{"formula": "CsTh2P3", "sg": "P-3m1", "xc": "HSE06 with spin-orbit coupling", "calculated band-gap energy [eV]": 1.30}